First-principles data

Formula & Symmetry & System & Theory & Remark & Result \\
\hline
Pd$_2$YLa & P4/mmm & - & r²SCAN & - & density of states N(E) averaged over approximately E$_F$ ± 0.4 eV 0.738 states/eV per atom \\
ZnCo$_2$ScGe$_2$ & P$\bar{3}$m1 & substitutional Al on the Co site (Al$_{\mathrm{Co}}$), 1 in 12 & HSE06 & - & substitution energy 0.41 eV \\
InGeTe3 & P-31m & sheet, 1 layer & r²SCAN & - & E$_{vac}$ − E$_{CBM}$ 4.23 eV \\
(110)-oriented AuIrTi$_4$ surface & P4/mmm & 6.4 Å film & r²SCAN & - & density of states N(E) averaged over approximately E$_F$ ± 0.2 eV 1.235 states/eV per atom \\
Co$_6$IrTa & P4/mmm & neutral Ir-on-Ta antisite (Ir$_{\mathrm{Ta}}$), 32-atom cell, from the pure elements & r2SCAN+rVV10 & doubtful: it includes the strain energy of another functional's geometry & energy of formation 0.53 eV \\
(100)-oriented Ga$_2$Ni$_5$Sb surface & I4/mmm & 5.6 Å film & r2SCAN+rVV10 & - & surface energy per unit area 1.84 J/m² \\
orthorhombic NiGe & - & - & r²SCAN & - & density of states N(E) averaged over approximately E$_F$ ± 0.2 eV 0.280 states/eV per atom \\
Zr$_2$S$_3$ & P$\bar{3}$1c & neutral Zr-site vacancy (V$_{\mathrm{Zr}}$) (site 3 of 3), 40-atom cell & r²SCAN & - & density of states N(E) averaged over approximately E$_F$ ± 0.4 eV 0.384 states/eV per atom \\
(10$\bar{1}$0)-oriented Ru$_6$Nb$_2$TaTi$_3$ surface & P$\bar{3}$m1 & 11.4 Å film & HSE06 & - & density of states N(E) averaged over approximately E$_F$ ± 0.2 eV 0.497 states/eV per atom \\
HfSeH$_2$ & R$\bar{3}$m & two-dimensional crystal, 3 layers & rVV10 & - & cleavage energy E$_{cl}$ 0.44 J/m² \\
Zr$_6$HfN$_7$ & C2/m & neutral N-site vacancy (V$_{\mathrm{N}}$) (site 3 of 4), 28-atom cell, from the pure elements & SevenNet-l3i5 (machine-learned potential) & - & energy of formation 3.17 eV \\
ordered InP$_{0.5}$Sb$_{0.5}$ & P1 & - & r²SCAN & - & lattice constant a 4.403 Å; unit cell dimension b 7.608 Å; c lattice constant 7.636 Å \\